{"formula": "amorphous HfO2 with 6.7 OH per nm²", "case": "tetrakis(dimethylamido)hafnium adsorbed on a full inhibitor layer of (3-aminopropyl)triethoxysilane (bound by APTES + H* → SiC7H18NO2* + C2H6O; 1.7 per nm²), 1.19 nm² cell", "xc": "ωB97M-V//r2SCAN+rVV10", "remark": "not checked against measurements; one patch of a glass that a learned potential made", "adsorption energy of the intact molecule, negative when bound [eV]": -1.04}
{"formula": "bare Ru(0001)", "case": "(tert-butylimido)tris(dimethylamido)tantalum adsorbed on a full inhibitor layer of (dimethylamino)trimethylsilane (bound by SiMe3(NMe2) → SiC5H14N* + ½ H2; 1.9 per nm²), 1.57 nm² cell", "xc": "r2SCAN+rVV10", "remark": "not checked against measurements", "adsorption energy of the intact molecule, negative when bound [eV]": -0.77}